First-principles data

PBEsol ΔSCF on r²SCAN+rVV10 geometries predicts that a surface Hf atom (bonded to 4 F and 4 O; 2.2 Å below the adsorbate-free surface's top heavy atom) beside intact adsorbed ClF3 on fluorinated monoclinic HfO2(-111), with 18.3 F per nm² (coverage 0.76 per nm²) (remark: its lab check passed, but had no case like this; the surface is metastable, as it has a lower form; partly dissociated, with a bond stretched by over 18%; its calibration, in a metal, may not carry over; a bond of the surface opens; less sure for a transition metal in a compound) has a Hf 4f7/2 core-level binding energy (CLBE, from the surface's pre-adsorption vacuum level, aligned to one measured peak) of 24.21 eV.